Calculated properties

Crystal	Symmetry	System	Functional	Remark	Result
single Sc adatom on a defect-free, free-standing h-BN monolayer	-	transition state for permeation through the layer	r²SCAN+rVV10	-	deformation energy of the sheet 13.01 eV
bixbyite In2O3	Ia-3	Mg on In's site next to a vacancy of In, charge 0, spin 1, on the In site with 6 O at a mean 2.18 Å and the In site with 6 O at a mean 2.19 Å, about C1 symmetry, nucleus: In with 5 O at 2.09 to 2.16 Å, 2.97 Å from the atom with the most spin	HSE	-	quadrupole coupling eQVzz/h of ¹¹⁵In 324 MHz; field-gradient asymmetry η 0.27; net spin on the atom (in its Voronoi cell) 0.001 electrons; net s spin on the atom (in its PAW sphere) -0.001 electrons; net d spin on the atom (in its PAW sphere) 0.001 electrons
Mo(110) (clean surface)	-	reaction SiH2(NEt2)2 → C8H21N2Si* + H* (by C-H scission; SiH2(NEt2)2 = bis(diethylamino)silane) at a full inhibitor layer of (dimethylamino)trimethylsilane (bound by SiMe3(NMe2) → SiC5H14N* + ½ H2; 2.0 per nm²), 1.54 nm² slab cell, gas phase at 10 Pa	transition-state theory on rev-vdW-DF2//r²SCAN+rVV10	not checked against measurements; the inhibitors move aside, over an unknown barrier; with estimated vibrations	log10 of the rate constant of the reaction from the adsorbed state in s⁻¹ (250 °C) 2.8
gas-phase reaction Si(OMe)3(OEt) → Si(OH)(OMe)3 + C2H4	-	-	transition-state theory on r²SCAN-D4//PBE0-D3(BJ)	not checked against measurements	log10 of the high-pressure rate constant in s⁻¹ (200 °C) -13.7; log10 of the high-pressure rate constant in s⁻¹ (300 °C) -8.9; log10 of the high-pressure rate constant in s⁻¹ (400 °C) -5.5
reactant complex of the gas-phase ligand exchange SiH3N(CH3)2 + AlH(CH3)2 → SiH4 + Al(N(CH3)2)(CH3)2	-	multiplicity = 1	ωB97X-D3(BJ)	-	Al-N distance (bond that the reaction forms) 2.06 Å; Al-N Mayer bond order (bond that the reaction forms) 0.44
reaction RhF6(g) + B2H6(g) → Rh(s) + 2 BF3(g) + 3 H2(g)	-	-	ωB97M-V with measured sublimation enthalpies	this method missed its lab check	reaction enthalpy at 298 K -17.31 eV
bare Ru(0001)	-	reaction Hf(NMe2)4 → C8H23HfN4* + H* (by C-H scission; Hf(NMe2)4 = tetrakis(dimethylamido)hafnium) at a full inhibitor layer of ethanol (bound by EtOH → C2H5O* + ½ H2; 5.7 per nm²), 1.57 nm² cell, gas at 10 Pa	transition-state theory on optB88-vdW//r²SCAN+rVV10	not checked against measurements; assumes that the H is carried off; the inhibitors move aside, over an unknown barrier; with estimated vibrations	log10 of the net rate per site in s⁻¹, ignoring competing reactions (150 °C) -16.8; log10 of the net rate per site in s⁻¹, ignoring competing reactions (250 °C) -14.9; log10 of the net rate per site in s⁻¹, ignoring competing reactions (350 °C) -13.6
F⁻-induced Si–N bond scission in Si(OH)$_{3}$-NH$_{2}$ (a cluster representing silicon nitride) in water	-	3 added explicit waters, c(etchant) = 1 mol/L, associative path instead of the lowest path located	LC-ωPBE-D3(BJ)/SMD//B3LYP-D4	this method missed its lab check; ωB97M-V's Si-N barriers are far below those from measured etch rates	Gibbs energy barrier at 25 °C (largest rise from the reactants or any minimum reached first) 68.3 kJ/mol
TaN	P-6m2	WC-type structure, in shear on (0001) along [1-100], other stresses relaxed	r²SCAN	-	true shear stress (at 1.4% shear strain) 3.51 GPa; true shear stress (at 3.5% shear strain) 8.71 GPa; true shear stress (at 7% shear strain) 16.9 GPa; true shear stress (at 10.5% shear strain) 24.1 GPa; true shear stress (at 14% shear strain) 28.4 GPa; true shear stress (at 15.9% shear strain) 29.0 GPa
LaNiO$_{3}$/t-KNbO$_{3}$ (P4mm)/LaNiO$_{3}$ (001) junction with LaO-terminated electrodes at zero bias (short circuit)	-	17-cation-layer film, NbO$_{2}$ termination, LaNiO$_{3}$ (cubic perovskite) strained to the film lattice, abrupt monodomain model	PBEsol with a finer k-mesh on r²SCAN+rVV10 geometries	the same calculation in r2SCAN+rVV10 missed its lab check; sensitive to the k-mesh; carriers spilled into the film in r2SCAN+rVV10, so barriers and fields reflect a pinned band edge, not the interface; rough, as the potential in the film isn't linear; includes any change in the interface's bonding	change in the electron barrier on polarization switching (pointing away from the electrode minus toward it) 0.12 eV
beta-Si$_{3}$N$_{4}$	-	Zr atom occupying a Si lattice site ($\mathrm{Zr_{Si}}$), neutral defect, directionally averaged	HSE06 (partly with r²SCAN force constants) + T-matrix and Boltzmann transport	the same calculation in r2SCAN missed its lab check; may not be converged in the phonon mesh; this method makes the pure crystal's conductivity far too high	lattice thermal conductivity at 300 K (1e17 defects/cm³) 203 W/(m K); lattice thermal conductivity at 300 K (1e18 defects/cm³) 194 W/(m K); lattice thermal conductivity at 300 K (1e19 defects/cm³) 147 W/(m K); lattice thermal conductivity at 300 K (1e20 defects/cm³) 67.8 W/(m K)
a-In–Ga–Zn–O with cation ratio In:Ga:Zn = 4:2:3	-	O atom (bonded to 2 In and 2 Zn; 3.04 Å from the defect) at an O vacancy holding two H (charge 0; as two H on metals; the missing O was bonded to 2 In and 2 Ga; nearest metals Ga at 1.7 Å, Ga at 2.2 Å, In at 2.4 Å, In at 2.4 Å and Zn at 3.6 Å)	r²SCAN	not checked against measurements; a learned potential made the glass; with the core hole its sign may differ	initial-state O 1s binding-energy shift (relative to its element's mean in the defect-free film) 0.13 eV; initial-state O 1s binding-energy shift (relative to the same atom without the defect) 0.09 eV